DFT results

At the r2SCAN ΔSCF on r2SCAN+rVV10 geometries level, an N atom (in C6H18N3Sn; bonded to 2 C and Sn; accepting an H bond from O) of the adsorbed product of the step O-H* + Sn(NMe2)4 → O-Sn(NMe2)3* + HNMe2 on hydroxyl-terminated monoclinic HfO₂ (1̄11) (terminal OH: 2.3 nm⁻², bridging OH: 2.3 nm⁻², H₂O: 2.3 nm⁻²) (at a coverage of 0.76/nm²) (remark: its lab check passed, but had no case like this; the product may have lower forms) shows a N 1s BE (vs. E_vac of the adsorbate-free surface, one-point calibration to experiment) of 402.57 eV. According to r2SCAN ΔSCF on r2SCAN+rVV10 geometries, an N atom (in a molecule with no bond to the surface; bonded to 2 C and Ta; one of 3 alike) of intact adsorbed Ta(NtBu)(NEt2)3 on Si₃N₄(0001) (β phase, NH₂: 6.0 nm⁻², NH: 6.0 nm⁻²) (at a coverage of 0.67/nm²) (remark: its lab check passed, but had no case like this) has a N 1s BE (vs. E_vac of the adsorbate-free surface, one-point calibration to experiment) of 402.04 eV, a N 1s chemical shift referenced to the substrate's own N 1s line of 1.62 eV, an initial-state N 1s chemical shift referenced to the substrate signal of 1.53 eV and a final-state contribution to the N 1s core-level shift relative to the substrate peak of 0.09 eV. According to HSE06 ΔSCF on r2SCAN+rVV10 geometries, a surface N atom (bonded to 2 H and Si, and to Cl of the adsorbate; donating an H bond to N; level with the adsorbate-free surface's top heavy atom) beside intact adsorbed ClF3 on Si(100)-(2×1) with one NH₂ and one H coadsorbed on each dimer in a non-alternating arrangement along the row (at a coverage of 0.85/nm²) (remark: at best metastable, as a reacted form is lower) has a N 1s BE (vs. E_vac of the adsorbate-free surface, one-point calibration to experiment) of 403.82 eV.